Computed values

HSE06 with r2SCAN's spin-orbit shift predicts that a vertical PtSeS/HfSe2 heterostructure of monolayers has a theoretical band gap of HfSe2 of 1.132 eV and a theoretical band gap of PtSeS of 2.111 eV. r2SCAN+rVV10 gives I-43d Y2C3(110) on Pm-3m Ca3PN(110) (remark: this method failed a lab check: work of separation) an ideal work of separation (W_sep) of 2.18 J/m2. HSE gives B substituting for Al, Ga or In at the In0.5Al0.5P/In0.5Ga0.5P(001) interface (1.55×10¹⁴ cm⁻²) an E_seg (relative to bulk In0.5Ga0.5P) of 0.00 eV, an E_seg (relative to bulk In0.5Al0.5P) of -0.08 eV, a partition energy in In0.5Al0.5P relative to In0.5Ga0.5P of 0.07 eV and a change in band lineup (In0.5Al0.5P minus In0.5Ga0.5P) of 0.00 eV. r2SCAN+rVV10 predicts that HfMo2(111) [Fd-3m] on a Ca5P3O12F(0001) [P63/m] substrate has a closest atomic contact across the interface of 2.14 Å and a dipole-induced potential shift at the interface of 1.33 eV. r²SCAN gives Ta2AlC on GaN(000-1) an interfacial energy of -0.94 J/m2. r2SCAN+rVV10 with HSE06 band edges predicts that I-42d ZnSnP2(110) on F-43m ScPdSb(110) has a VBM of ZnSnP2 relative to ScPdSb of -0.69 eV and a CBM of ZnSnP2 relative to ScPdSb of 0.63 eV. r2SCAN+rVV10 gives monolayer GaSe on Td-MoTe2 a rigid work of separation of 0.229 J/m2, an out-of-plane spacing between the 2D layer and the electrode of 3.554 Å, a WF of the contact of 4.555 eV and a vacuum level with the sheet relative to that without it of 0.008 eV. r2SCAN+rVV10 with HSE06 band edges predicts that monolayer MoSe2 on Co(0001) (remark: this method failed a lab check: a barrier's change between two contacts, against spectra) has a Schottky barrier height for electrons of 0.684 eV and a Schottky barrier height for holes of 1.121 eV. r2SCAN+rVV10 predicts that Fd-3m Si(100) on R-3m NaTmS2(10-14) has an ideal work of separation (W_sep) of 1.23 J/m2, a closest atomic contact across the interface of 2.27 Å and a dipole-induced potential shift at the interface of 1.90 eV. r2SCAN+rVV10 predicts that AlB2(0001) [P6/mmm] on a MgPdF6(01-12) [R-3] substrate (remark: this method failed a lab check: work of separation) has an ideal work of separation (W_sep) of 7.74 J/m2. r2SCAN+rVV10 predicts that ZrO2(100) [P42/nmc] (distorted by relaxation) on an Au(110) [Fm-3m] substrate (remark: this method missed its lab check) has an out-of-plane static permittivity of the film's bulk crystal of 65.0 and a bulk-crystal electronic permittivity of the film material in the film's out-of-plane direction of 5.29. r²SCAN gives TiSi2 on a Si(001) substrate, with interfacial Al an interfacial energy of 1.45 J/m2. r²SCAN predicts that HfSi on Si(110), with segregated Sb has an interfacial energy of 1.52 J/m2. HSE gives As in place of Ge at the interface of TiGe2(010) on Ge(001) (1.24×10¹⁴ per cm²) (remark: the contact is strongly strained; the reference site may not be converged; an idealized interface; the same calculation in r2SCAN failed its lab check) an E(impurity at interface) − E(impurity in bulk Ge) of -1.24 eV, an E_seg (relative to bulk TiGe2) of -0.27 eV and a solute partitioning energy from germanium into TiGe2 of -0.97 eV. r2SCAN with HSE06 band edges gives ErBi on an AlN(10-10) substrate (remark: this method failed its lab check; 4f levels left out) a Schottky barrier height for electrons of 2.23 eV and a Schottky barrier height for holes of 3.38 eV. r²SCAN predicts that PdCoO2 on a Cd2SeTe(001) substrate has an interfacial energy of -1.32 J/m2. r2SCAN+rVV10 predicts that Pm-3m VRh3(100) on Fm-3m Ni(100) has an ideal work of separation (W_sep) of 4.95 J/m2, a closest atomic contact across the interface of 2.33 Å and a ΔΦ (VRh3 relative to Ni) of -0.12 eV. r²SCAN predicts that Cr3Ge on AlGaAs2(001) has an interfacial energy of 1.82 J/m2. r2SCAN with hybrid band edges gives 4H-SiC with an a-Sc0.9Y0.1O1.5 overlayer (remark: a learned potential made the glass; this method failed a lab check: barrier for electrons) a conduction-edge offset (Sc0.9Y0.1O1.5 relative to 4H-SiC) of 0.543 eV. r2SCAN+rVV10 predicts that Tl(0001) bonded to TiB(101) has a separation work of 1.65 J/m2, a Wad (capped at 2γ_metal) of 0.94 J/m2, a Young's contact angle of 0 deg and a vertical distance across the interface of 2.01 Å. r2SCAN+rVV10 gives CaCl2(110) [Pnnm] on a FeBO3(0001) [R-3c] substrate an ideal work of separation (W_sep) of 0.64 J/m2, a closest atomic contact across the interface of 2.29 Å and a dipole-induced potential shift at the interface of 0.83 eV. r2SCAN+rVV10 with HSE06 band edges gives P63mc ZnO(11-20) on P2/c Lu2WO6(100) a VBM of ZnO relative to Lu2WO6 of 1.75 eV and a CBM of ZnO relative to Lu2WO6 of -0.47 eV. r²SCAN gives B_Si substitutional impurity at the WSi2(110)∥Si(001) interface (1.12×10¹⁴ cm⁻²) (remark: an idealized interface; this method failed its lab check) an energy with respect to the main interfacial site when replacing Si in the silicon interior of 1.14 eV, an energy change on moving the dopant from the main interface site to the Si lattice site in the seventh atomic layer on the Si side of 1.03 eV, a site energy when replacing a host atom in the third silicon atomic layer, with the main interface site taken as zero of 0.60 eV, an E(Si site, 2nd atomic layer of Si) − E(main interface site) of 0.73 eV, an energy with respect to the main interfacial site when replacing Si in the first atomic layer of silicon of 0.00 eV and a relative defect energy of X_Si in the interface, referred to the main interface site of 0.71 eV. r2SCAN+rVV10 gives TaN(10-11) [P-62m] on a BaSrTi2O6(100) [I4mm] [perovskite (110)] substrate (remark: this method failed a lab check: work of separation) an ideal work of separation (W_sep) of 2.22 J/m2. r²SCAN gives Ti5Si3 on a Si(001) substrate, with interfacial S an interfacial energy of 0.49 J/m2. HSE06+SOC gives a Ga0.9375Al0.0625N/In0.375Al0.5Ga0.125N heterostructure on GaN(0001) a CBM of In0.375Al0.5Ga0.125N relative to Ga0.9375Al0.0625N of -0.580 eV, a theoretical band gap of Ga0.9375Al0.0625N of 3.346 eV and a theoretical band gap of In0.375Al0.5Ga0.125N of 2.466 eV. HSE06+SOC predicts that a Hg0.1875Cd0.125Mg0.6875S/Al0.3125Ga0.6875As0.75Sb0.25 heterostructure on Ge(110) (remark: this method failed a lab check: barrier for electrons) has a CBM of Al0.3125Ga0.6875As0.75Sb0.25 relative to Hg0.1875Cd0.125Mg0.6875S of 0.533 eV. r2SCAN+rVV10 predicts that VNi3(101) [I4/mmm] on a CaGeN2(110) [I-42d] substrate has a closest atomic contact across the interface of 1.77 Å and a dipole-induced potential shift at the interface of 1.16 eV. r2SCAN+rVV10 with HSE06 band edges gives the FeAs2(010) [Pnnm]/CsCuO(110) [Cmcm] heterointerface a VBM of FeAs2 relative to CsCuO of -0.44 eV and a CBM of FeAs2 relative to CsCuO of -1.31 eV. r2SCAN+rVV10 predicts that Ti6O(0001) [P-31c] on an InGaSb2(100) [P-4m2] [zincblende (110)] substrate has a closest atomic contact across the interface of 2.57 Å and a dipole-induced potential shift at the interface of 0.38 eV. r2SCAN+rVV10 with HSE06 band edges predicts that the CaB2O4(001) [Pbcn]/NdPdBi(110) [F-43m] heterointerface (remark: 4f levels left out) has a VBM of CaB2O4 relative to NdPdBi of -4.57 eV and a CBM of CaB2O4 relative to NdPdBi of 2.44 eV. r2SCAN+rVV10 predicts that Cu(111) on SrVO3(110) (cubic perovskite structure) has a separation work of 1.04 J/m2, a Wad (capped at 2γ_metal) of 1.04 J/m2, a Young's contact angle of 116 deg and a vertical distance across the interface of 1.55 Å.